First-principles data

Rb2PoSe4 [C2/m, No. 12] by r2SCAN with spin–orbit coupling -> spin splitting of the valence band 0.00 meV, valence-band spin-splitting strength αv 0.00 eV Å, conduction-band spin splitting 0.00 meV, spin-splitting coefficient α for conduction electrons 0.00 eV Å
barium strontium protactinium oxide Ba4SrPa3O12 [Im-3m, No. 229] by DFT-r2SCAN -> distance between the nearest protactinium and oxygen atoms 2.09 angstrom, distance between the nearest strontium and oxygen atoms 2.39 angstrom, distance between the nearest barium and oxygen atoms 3.17 angstrom
BiIrCl6 [C2] by DFT-HSE06 -> theoretical band gap 2.9 eV
Y7Ru2Se2 [Imm2] by DFT-r2SCAN -> enthalpy of formation -0.9 eV/atom
palladium platinum antimonide Pd2Pt8Sb [C2/m, No. 12] by DFT-r2SCAN -> L* value 86, a* coordinate in CIELAB color space 0.00, CIELAB b* 4, C*ab 4
copper indium oxide CuInO3 [R3m, No. 160] by DFT-r2SCAN -> L* value 59, a* coordinate in CIELAB color space -2, CIELAB b* -3, C*ab 4
Ho2Rh3Ge5 [Ibam] by DFT-r2SCAN -> number of electrons in occupied 4p states per Ge atom 2.7, Ge 4p-band center vs. EF (occupied states) -3.77 eV
LaNiTeO6 [C2] by r2SCAN+U -> magnitude of the Ni spin magnetic moment with spin-orbit coupling 0.99 Bohr magnetons, net spin moment μS from a spin-orbit calculation 1.00 μB per formula unit